Calculated properties

ScCu<sub>2</sub>Ga<sub>3</sub> (space group Immm, no. 71) was studied in r2SCAN meta-GGA, where its mean Bader basin volume (Sc) equals 11.2 Å³, its mean Bader basin volume (Cu) equals 15.6 Å³ and its mean Bader basin volume (Ga) equals 17.1 Å³.

Cu<sub>3</sub>MnGa<sub>2</sub>Se<sub>6</sub> (space group Fdd2, no. 43) was studied in r2SCAN meta-GGA, where its nearest neighbours (Cu–Se) equals 2.39 Å, its nearest neighbours (Ga–Se) equals 2.41 Å and its nearest neighbours (Mn–Se) equals 2.49 Å.

Within r2SCAN meta-GGA, eta-Ti<sub>3</sub>Zn<sub>3</sub>O is found to have a quadrupole coupling size (O) of 0.032 MHz and a highest NQR line (O) of 0.010 MHz.

U<sub>4</sub>Re<sub>7</sub>Si<sub>6</sub> (space group Im-3m, no. 229) was studied in r2SCAN meta-GGA, where its bulk modulus equals 213 GPa.

Within r2SCAN meta-GGA, Ba<sub>2</sub>CeThO<sub>6</sub> (space group P2<sub>1</sub>/c, no. 14) is found to have a formation energy of -3.5 eV/atom.

SrAg<sub>2</sub>P<sub>2</sub> (space group I4/mmm, no. 139) was studied in r2SCAN meta-GGA, where its nearest neighbours (P–P) equals 2.29 Å, its nearest neighbours (Ag–P) equals 2.66 Å and its nearest neighbours (Sr–P) equals 3.27 Å.

Within r2SCAN meta-GGA, Ti<sub>2</sub>MnSi<sub>3</sub> (space group P6<sub>3</sub>/mmc, no. 194) is found to have a volume of 13 Å³/atom.

Within r2SCAN meta-GGA, Y<sub>5</sub>ScZn<sub>6</sub> (space group Cmmm, no. 65) is found to have an electrons per atom (filled shells, Y 4d) of 2.6, a band centre from the Fermi level (filled shells, Y 4d) of -1.76 eV, an electrons per atom (filled shells, Sc 3d) of 2.0, a band centre from the Fermi level (filled shells, Sc 3d) of -1.42 eV, an electrons per atom (filled shells, Zn 3d) of 9.9 and a band centre from the Fermi level (filled shells, Zn 3d) of -7.20 eV.